Computed values

HSE06 + SOC gives substitutional P on Ge site 7 (3 Ti, 1 Ge and 2 Si neighbors) in plane 1 of the amorphous Ti0.50(Si,Ge)0.50/Si0.5Ge0.5 contact (wide sample 2) a segregation energy from the bulk of -1.15 eV and a shift of the electron barrier of -0.041 eV.

r2SCAN (unrelaxed, spin orbit: False) gives Sb in a void of the film (site 1, with 4 Ti and 5 Si as neighbours) at a contact of amorphous Ti0.50Si0.50 on Si, sample 23 a segregation energy from the bulk of 0.2 eV and a shift of the electron barrier of -0.171 eV.

HSE06 + SOC gives Si-site P at the junction of amorphous Ti0.33Si0.67 with Si (sample no. 2, layer 2, site no. 4, local environment: 1 Ti, 4 Si) a segregation energy from the bulk of -0.64 eV and a shift of the electron barrier of -0.186 eV.

HSE06 + SOC gives the As dopant occupying void site 3, surrounded by 4 Ti and 4 Si atoms, in the film of amorphous-Ti0.50Si0.50-on-Si contact sample 17 a segregation energy from the bulk of -0.39 eV and a shift of the electron barrier of 0.002 eV.

HSE06 + SOC gives sample 10 of the contact of amorphous Ti0.50Si0.50 on silicon with Si replaced by B at plane 2, site 2 (4 Si neighbours) a segregation energy from the bulk of -0.71 eV and a shift of the electron barrier of 0.410 eV.

HSE06 + SOC gives Al for Si in plane 3 (site 3, with 4 Si as neighbours) at a contact of amorphous Ti0.50Si0.50 on Si, wide sample 3 a segregation energy from the bulk of -1.34 eV and a shift of the electron barrier of 0.186 eV.